First-principles data

r2SCAN gives Ca₃SnO₄ (R3m, no. 160) an E_form of -2.66 eV/atom. r2SCAN+rVV10 predicts that ScNbOSe₃ (Pnma, no. 62) has an E_form of -1.73 eV/atom.